HSE06 run on wurtzite AlN, Y–vacancy defect pair (Y_Al–V_N), charge -1, spin 1, about Cs symmetry, nucleus: N with 4 Al at 1.91 to 1.95 Å and 1 Y at 2.89 Å, 2.89 Å from the atom with the most spin (remark: the ground state is unsure) finished: isotropic part of the nitrogen-14 hyperfine tensor = 10.5 MHz, ¹⁴N anisotropic hyperfine constant b (A∥ = a + 2b) = 0.91 MHz, e²Qq/h (¹⁴N) = 0.39 MHz, electric field gradient asymmetry parameter = 0.03, Voronoi spin population of the atom = 0.057 electrons, Ns↑ − Ns↓ in the atom's PAW sphere = 0.007 electrons